We ran RPBE on Na2MgC2O6 in R-3, #148 and found that its energy of formation is -1.76 eV per atom.
When inverse spinel NFO in Imma, #74 is calculated with DFT (PBE), the energy of formation is -1.15 eV per atom. Experiment gives NiFe2O4 (trevorite, Fd-3m) a formation enthalpy of -258.1 kcal/mol.